First-principles data

PBEsol gives LiTaO<sub>3</sub> (lithium tantalum oxide) (space group Cmcm, orthorhombic) an energy difference ΔE with respect to the R3c phase of 190.6 meV per atom, an arithmetic mean of the Voigt and Reuss shear moduli of 19.03 GPa and a VRH-averaged elastic modulus E of 52.55 GPa. In experiments on LiTaO3 (R3c), the Young's modulus is 200 GPa (approximate value). In experiments on LiTaO3 (trigonal, R3c), the shear modulus is 92.02 GPa (298 K, Hill average of measured adiabatic single-crystal elastic constants).

PBE+D3(BJ) gives BiAlO<sub>3</sub> (bismuth aluminum oxide) (space group R3m, rhombohedral) an energy difference ΔE with respect to the R3c phase of 9.74 meV per atom.

r2SCAN predicts that LiNbO<sub>3</sub> (lithium niobium oxide) (space group P4/mbm, tetragonal) (remark: doubtful: it includes the strain energy of another functional's geometry) has an energy difference ΔE with respect to the R3c phase of 113.5 meV per atom.

RPBE gives TiRuO<sub>3</sub> (titanium ruthenium oxide) (space group Cc, monoclinic) (remark: doubtful: it includes the strain energy of another functional's geometry) an energy difference ΔE with respect to the R3c phase of -2.69 meV per atom.